Formula & Case & Theory & Remark & Surface energy per unit area (mean of both faces, relative to the crystal and free H2O at 0 K) [J/m²] & Formation energy relative to monoclinic P21/c bulk and gas-phase H$_{2}$O at 0 K [meV per cation] & Bulk energy of the parent phase with respect to monoclinic P21/c bulk [meV per cation] \\
\hline
a free-standing (011) film of 8 cation layers cut from polar orthorhombic (Pca21) Hf0.5Zr0.5O2 & polar axis c, Hf and Zr in alternate planes, with 2 H2O taken up on each face and 1 × (H⁺ taken off on the positive face and H⁺ added on the negative face) per 37 Å² cell & PBEsol on r2SCAN+rVV10 geometries & not checked against measurements & 0.23 & 122.0 & 55.2 \\